Formula  Functional  Remark  Result
CoAl (110) on WSi2 (001) (molybdenum disilicide structure)  r2SCAN+rVV10  -  work of separation 3.76 J m⁻²; interfacial work of adhesion (bounded above by 2γ of the metal) 3.76 J m⁻²; contact angle θ 66 degrees; interface spacing 1.84 Å
CaSO4 (010) [Cmcm]/LaP (100) [Fm-3m] stack  r2SCAN+rVV10  -  work of separation 0.32 J m⁻²; d_min (film–substrate) 2.70 Å; interface dipole -0.50 eV
Co(0001) on HfGeO4(001) (scheelite structure)  r2SCAN+rVV10  this method failed a lab check: a work of adhesion's change between two substrates  work of separation 1.26 J m⁻²; interfacial work of adhesion (bounded above by 2γ of the metal) 1.26 J m⁻²; contact angle θ 120 degrees
CuGaSe2 (103) [I-42d]/AgAlS2 (103) [I-42d] stack  r2SCAN+rVV10  -  work of separation 1.67 J m⁻²; closest approach of atoms across the junction 2.30 Å; interface dipole -0.66 eV
ZrSiSe (001) [P4/nmm]/Pt2Ge3 (100) [Pnma] stack  r2SCAN+rVV10  -  work of separation 0.91 J m⁻²; d_min (film–substrate) 2.62 Å; Φ(ZrSiSe) − Φ(Pt2Ge3) 0.25 eV
ZrGe2 (021) [Cmcm]/Co2Si (101) [Pnma] stack  r2SCAN+rVV10  -  work of separation 3.47 J m⁻²; d_min (film–substrate) 2.25 Å; Φ(ZrGe2) − Φ(Co2Si) -0.29 eV
Cmcm LaRh(001) on Pnma GdGaO3(001)  r2SCAN+rVV10  this method failed a lab check: work of separation  work of separation 2.10 J m⁻²
InGaP2 (100) [P-4m2] [zincblende (110)]/Si3Ge (112) [P-4m2] [diamond structure (110)] stack, coincidence cell 2  r2SCAN+rVV10  -  work of separation 2.63 J m⁻²; closest approach of atoms across the junction 2.26 Å; interface dipole 0.00 eV
Ni (001) on Ta-ended TaN (0001) (tungsten carbide structure)  r2SCAN+rVV10  -  work of separation 6.25 J m⁻²; interfacial work of adhesion (bounded above by 2γ of the metal) 5.83 J m⁻²; contact angle θ 0 degrees; interface spacing 2.06 Å
NbN (100) [Fm-3m]/AlAs (110) [F-43m] stack  r2SCAN+rVV10  this method failed a lab check: work of separation  work of separation 0.95 J m⁻²
Ir (001) on V2O5 (001) (shcherbinaite structure)  r2SCAN+rVV10  this method failed a lab check: a work of adhesion's change between two substrates  work of separation 1.09 J m⁻²; interfacial work of adhesion (bounded above by 2γ of the metal) 1.09 J m⁻²; contact angle θ 134 degrees
LiH (100) [Fm-3m]/CuI (100) [F-43m] stack  r2SCAN+rVV10  -  work of separation 0.45 J m⁻²; d_min (film–substrate) 1.58 Å; interface dipole -1.67 eV
F-43m NbRuSb(110) on P-4m2 AlInAs2(100) [zincblende (110)]  r2SCAN+rVV10  -  work of separation 2.20 J m⁻²; d_min (film–substrate) 2.52 Å; interface dipole 0.10 eV
InAs (100) [F-43m]/Sr4As2O (110) [I4/mmm] stack  r2SCAN+rVV10  -  work of separation 1.01 J m⁻²; d_min (film–substrate) 2.24 Å; interface dipole 2.62 eV
NiF2 (100) [P42/mnm]/CaF2 (110) [Fm-3m] stack  r2SCAN+rVV10  -  work of separation 0.73 J m⁻²; d_min (film–substrate) 1.87 Å; interface dipole 1.55 eV
VP (10-10) [P63/mmc]/CoAl (100) [Pm-3m] stack  r2SCAN+rVV10  -  work of separation 4.95 J m⁻²; d_min (film–substrate) 2.13 Å; Φ(VP) − Φ(CoAl) 0.55 eV
ScF3 (100) [Pm-3m]/BaSrTi2O6 (110) [I4mm] [perovskite (100)] stack  r2SCAN+rVV10  -  work of separation 1.54 J m⁻²; d_min (film–substrate) 2.21 Å; interface dipole 4.33 eV
Pnma Sr3SiO(100) on F-43m CdS(110)  r2SCAN+rVV10  -  work of separation 1.48 J m⁻²; d_min (film–substrate) 2.49 Å; interface dipole -2.81 eV
Fm-3m Pd(111) on R-3m MgCN2(01-12)  r2SCAN+rVV10  this method failed a lab check: work of separation  work of separation 0.88 J m⁻²
GaSb (110) [F-43m]/SnTe (110) [Fm-3m] stack  r2SCAN+rVV10  -  work of separation 0.80 J m⁻²; d_min (film–substrate) 2.73 Å; interface dipole 0.14 eV
ZnSnAs2 (101) [I-42d]/CdSnP2 (101) [I-42d] stack, coincidence cell 3  r2SCAN+rVV10  -  work of separation 1.63 J m⁻²; closest approach of atoms across the junction 2.37 Å; interface dipole 0.11 eV
SrS (100) [Fm-3m]/HfO2 (111) [Fm-3m] stack  r2SCAN+rVV10  -  work of separation 0.65 J m⁻²; d_min (film–substrate) 2.52 Å; interface dipole -1.07 eV
Nb2Se3 (10-1) [P21/m]/MgTi2O5 (110) [Cmcm] stack  r2SCAN+rVV10  this method failed a lab check: work of separation  work of separation 0.52 J m⁻²
Pb2ZrTiO6 (110) [I4mm] [perovskite (100)]/Ca3WO6 (001) [P21/c] stack  r2SCAN+rVV10  -  work of separation 2.91 J m⁻²; d_min (film–substrate) 1.83 Å; interface dipole 0.94 eV
Al5C3N (0001) [P63/mmc]/RbTmS2 (0001) [R-3m] stack  r2SCAN+rVV10  -  work of separation 0.20 J m⁻²; d_min (film–substrate) 3.28 Å; interface dipole 1.41 eV
Pm-3m CuAu3(100) on P63/mmc K3Sb(10-11)  r2SCAN+rVV10  this method failed a lab check: work of separation  work of separation 1.25 J m⁻²
Y2O3 (110) [Ia-3]/LaAlO3 (11-20) [R-3c] stack  r2SCAN+rVV10  -  work of separation 2.32 J m⁻²; d_min (film–substrate) 1.87 Å; interface dipole -1.26 eV
Pd (001) on Sr-ended SrHfO3 (010) (orthorhombic perovskite structure)  r2SCAN+rVV10  this method failed a lab check: a work of adhesion's change between two substrates  work of separation 1.23 J m⁻²; interfacial work of adhesion (bounded above by 2γ of the metal) 1.23 J m⁻²; contact angle θ 115 degrees
MgF2 (100) [P42/mnm]/TeO2 (101) [P41212] stack  r2SCAN+rVV10  -  work of separation 0.43 J m⁻²; d_min (film–substrate) 2.09 Å; interface dipole 0.86 eV
R-3m Ba3As2O8(01-12) on Ia-3 La2O3(110)  r2SCAN+rVV10  -  work of separation 1.04 J m⁻²; d_min (film–substrate) 2.36 Å; interface dipole 0.56 eV
AlGaN2 (100) [Pmc21] [wurtzite (11-20)]/SnWO4 (010) [Pnna] stack  r2SCAN+rVV10  -  work of separation 1.00 J m⁻²; d_min (film–substrate) 1.86 Å; interface dipole 1.37 eV
Os (0001) on CdF2 (110) (fluorite structure)  r2SCAN+rVV10  this method failed a lab check: a work of adhesion's change between two substrates  work of separation 1.26 J m⁻²; interfacial work of adhesion (bounded above by 2γ of the metal) 1.26 J m⁻²; contact angle θ 131 degrees